DFT results

| formula | symmetry | system | theory | average volume per atom [A^3/atom] |
|---|---|---|---|---|
| ZrRhPdAg | Pmmm | - | SOGGA | 15.7 |
| Ti₆SnPb | P3̄ | (3,3) superlattice | HSE06 | 18.0 |
| Ta₂RhCu₅ | Amm2 | - | r2SCAN | 13.4 |
| Ta2Mo3W3 | Pmmm | 1 + 1 superlattice | PET-OMAD-S (machine-learned potential) | 16.0 |
| CaSb₂O₄ | C2/m | - | PBEsol | 16.0 |
| Rb₂ZrBr₆ | Fm3̄m | - | r2SCAN | 34.6 |
| Ba₂ZrTiO₆ | Cmcm | (2,2) superlattice | r2SCAN | 13.8 |
| Co₂PtNi₃ | Amm2 | - | SevenNet-0 (machine-learned potential) | 11.7 |
| Sr₂OTe | P4/nmm | - | r2SCAN | 27.4 |
| Nb₂Co | I4/mcm | - | r2SCAN | 15.4 |
| ZrPdGa | P6₃/mmc | - | PET-OMAD-S (machine-learned potential) | 16.6 |
| BeAlGaTe₄ | I4̄ | (1,1) superlattice | r2SCAN | 29.0 |